Calculated properties

tetragonal niobium trialuminide (NbAl$_3$) in #139, vacancy-assisted Ta migration, on the Al sublattice, in a pair with one Al vacancy
functional: PBEsol on r2SCAN geometries
remark: not checked against measurements; an upper bound; activation energies built on it missed their lab check
migration barrier (within the (001) plane): 1.24 eV
upper bound on the migration barrier (in all three dimensions): 1.74 eV
top of the highest hop in which the guest moves (above the lowest guest-vacancy pair): 1.04 eV

a-HfO$_2$/1L-WS$_2$ heterostructure, O atom (bonded to 4 Hf at 2.09 to 2.69 Å; 2.7 Å from the defect's centre; 3.4 Å into the amorphous HfO2 from the interface) at an O dangling bond (backed by one Hf) (charge -1; 2.0 Å into the amorphous HfO2 from the interface) in a stack
functional: HSE06 ΔSCF on HSE06+D3(BJ) geometries
remark: atoms' shifts narrowly missed their lab check; one small model of the interface
core-level O 1s binding-energy shift (relative to the same atom without the defect): -0.26 eV

Mg at the Σ5 (310)[001] symmetric tilt grain boundary in bcc W, substituting for W, 1.26 solute atoms per nm²
functional: r2SCAN meta-GGA
shortest Mg-W distance: 2.61 Å
Bader charge of the Mg solute: 1.56 e
expansion normal to the boundary, relative to the clean one: 0.01 Å

intermediate of the InF$_2$(H$_2$O)-NHIn(OH)$_2$(H$_2$O) + F⁻ reaction (In–N cleavage, aqueous, InN cluster model), 3 further explicit waters, etchant at 1 mol/L, a path on which the metal first binds the new group; at this point: with the bond whole and a new group other than water on the metal
functional: B3LYP-D4/C-PCM
In-N distance (bond to the leaving group): 2.204 Å

cubic gold (Au) in #225, Cr dissolved
functional: optB86b-vdW on r2SCAN geometries
remark: the same calculation in r2SCAN missed its lab check on differences between solutes
equilibrium activation energy of diffusion by vacancies, from its most stable site: 1.52 eV

(111)-oriented polar orthorhombic ZrO$_2$ (space group Pca2_1) between short-circuited (0001)-oriented ruthenium electrodes, 6 cation planes thick, hcp Ru strained to fit the film, abrupt single-domain model, polarization counted from cubic fluorite, with 1 O removed for each outermost cation at its top interface, polarized away from the top interface, at the interface that the polarization points toward
functional: r2SCAN+rVV10
remark: not checked against measurements
distance from the film's outermost cations to the electrode's first plane: 2.78 Å
buckling of the electrode's first plane: 0.15 Å
Bader charge of the nearer half of the electrode: -0.86 e/nm²
mean Bader charge of the film's outermost O: -1.27 e
greatest height of the film's O beyond its outermost cations: 0.78 Å

1,3-CHD* → cyclo[CH$_2$CHCHCHCHCH]* + H* on the Ir(100) surface, chd: 1,3-cyclohexadiene
functional: harmonic transition-state theory on r2SCAN+rVV10//rev-vdW-DF2
remark: the same calculation in rev-vdW-DF2 missed its lab check on barriers
log10 of the forward rate constant in s⁻¹ (200 °C): 13.0
log10 of the forward rate constant in s⁻¹ (300 °C): 13.1
log10 of the forward rate constant in s⁻¹ (400 °C): 13.1
log10 of the backward rate constant in s⁻¹ (300 °C, per site at unit coverages): 2.7
log10 of the reaction probability per collision from the gas (300 °C): 0.0

an extra Mg atom in amorphous SiOₓ with x = 1.75, charge +2, Fermi level at mid-gap, mean over cells' lowest sites
functional: PBEsol on r2SCAN geometries
remark: not checked against measurements; the glass is a bond-switching model
solution energy (against bulk Mg): 1.30 eV
solution energy (against a free Mg atom): -0.41 eV